Calculations on MgAuZn<sub>2</sub> (I4/mmm, No. 139) with DFT (PBEsol) yield a DOS near E<sub>F</sub> (about ±0.4 eV) of 0.237 states/eV per atom.

With PBEsol+DMFT, we obtain for Zn substituting for Co in Co2In3 (P-3m1) (1 in 12) (remark: doubtful: the cells may differ in a second way, such as a distortion that only some of them made, so their differences needn't come from the stated change) a maximum PM-phase persistent d-shell moment of 0.855 μB and a largest instantaneous d-electron local moment of 1.546 μB.